an N dangling bond (backed by three Ga) with S in place of the N near the interface of SiO2 on the polar faces of GaN, 1.1 Å into the GaN from interface 2, the N face, (000-1), of GaN against SiO2
functional: HISS
remark: one site in one model; shallow levels aren't counted; the defect moves or rebonds away from this site
equilibrium charge state with E_F = E_VBM of GaN: 2 e
q(E_F = E_CBM), GaN: 0.00 e

Si on Ga's site with added H near the interface of Si3N4 on the polar faces of GaN, in the GaN, 3.3 Å away from interface 1 with Si3N4, gallium face (0001)
functional: TASK
remark: one site in one model; shallow levels aren't counted; the passivant doesn't stay bonded at the defect; its depth differs with its charge
equilibrium charge state with E_F = E_VBM of GaN: 2 e
q(E_F = E_CBM), GaN: 0.00 e

Ga dangling bond (backed by three N) with Ge in place of the Ga near the interface of HfO2 on GaN(0001), in the GaN, 0.7 Å away from interface 1 with HfO2, gallium face (0001)
functional: HISS
remark: one site in one model; shallow levels aren't counted
equilibrium charge state with E_F = E_VBM of GaN: 2 e
q(E_F = E_CBM), GaN: 0.00 e

interstitial H near the interface of Al2SiO5 on GaN(0001), 2.3 Å into the amorphous Al2SiO5 from interface 2, the N face, (000-1), of GaN against Al2SiO5, bonded to 2 O at charge +1, bonded to 1 Al at charge -1
functional: TASK
remark: one site in one model; shallow levels aren't counted
equilibrium charge state with E_F = E_VBM of GaN: 1 e
q(E_F = E_CBM), GaN: -1 e